Sr$_{2}$MgAs$_{2}$ (space group Ibam, #72) was studied in r2SCAN+rVV10, where its distance to the next valence band equals 0.04 eV.
AuF$_{3}$ (space group P6$_{1}$22, #178) was studied in r2SCAN+rVV10, where its distance to the next valence band equals 0.00 eV.
Within DFT (r2SCAN), BaRe$_{2}$O$_{8}$·H$_{2}$O (space group P$\bar{1}$, #2) is found to have a distance to the next valence band of 0.00 eV.
Within r2SCAN+rVV10, BaSnS$_{2}$ (space group Pnma, #62) is found to have a distance to the next valence band of 0.09 eV.
Rb$_{2}$TeO$_{4}$ (space group C2/m, #12) was studied in DFT (r2SCAN), where its distance to the next valence band equals 0.08 eV.
Within r2SCAN+rVV10, W(PO$_{4}$)$_{2}$ (space group P$\bar{3}$m1, #164) is found to have a distance to the next valence band of 0.00 eV.
Within r2SCAN+rVV10, Fr2PtH4 (space group I4/mmm) is found to have a distance to the next valence band of 0.27 eV.
Within r2SCAN+rVV10, Rb4I3Br (space group Cmmm) is found to have a distance to the next valence band of 0.00 eV.
BaAg$_{2}$Ta$_{2}$O$_{7}$ (space group I4/mmm, #139) was studied in DFT (r2SCAN), where its distance to the next valence band equals 0.17 eV.
Na$_{5}$CuO$_{4}$ (space group P4/nmm, #129) was studied in DFT (r2SCAN), where its distance to the next valence band equals 0.38 eV.
Within DFT (r2SCAN), YNbO2(TeO3)2 (space group Cmce) is found to have a distance to the next valence band of 0.00 eV.
TlPSeS2 (space group Immm) was studied in r2SCAN+rVV10, where its distance to the next valence band equals 0.01 eV.
Within DFT (r2SCAN), HfTaO$_{3}$N (space group P2$_{1}$, #4) is found to have a distance to the next valence band of 0.07 eV.
Within DFT (r2SCAN), Ti2ScBiBa2O9 (space group Cmmm) is found to have a distance to the next valence band of 0.00 eV.
Sn2SiS4 (space group P21/m) was studied in r2SCAN+rVV10, where its distance to the next valence band equals 0.32 eV.
AgBiF4 (space group I41md) was studied in DFT (r2SCAN), where its distance to the next valence band equals 0.00 eV.
LaTaON2 (space group P1) was studied in DFT (r2SCAN), where its distance to the next valence band equals 0.03 eV.
C$_{14}$H$_{24}$LiP (space group P$\bar{1}$, #2) was studied in r2SCAN+rVV10, where its distance to the next valence band equals 0.00 eV.
ordered Mg$_{0.5}$Hg$_{0.5}$Se (space group P2$_{1}$/m, #11) was studied in r2SCAN+rVV10, where its distance to the next valence band equals 0.00 eV.
Within DFT (r2SCAN), double perovskite Sr$_{2}$CdTeO$_{6}$ is found to have a distance to the next valence band of 0.00 eV.
Within DFT (r2SCAN), Sb$_{2}$OSe$_{2}$ (space group Cmc2$_{1}$, #36) is found to have a distance to the next valence band of 0.52 eV.
Within DFT (r2SCAN), Tl4SrZn3F12 (space group Im-3m) is found to have a distance to the next valence band of 0.00 eV.
TlSe-type KInS$_{2}$ (space group I4/mcm, #140) was studied in DFT (r2SCAN), where its distance to the next valence band equals 0.00 eV.
Hg$_{2}$GeF$_{8}$ (space group C2/m, #12) was studied in DFT (r2SCAN), where its distance to the next valence band equals 0.18 eV.